First-principles data

At the PBE level, the (11-20) surface of In2AlP2As (P3m1) (4.2 Å film) shows a calculated energy gap of 1.94 eV.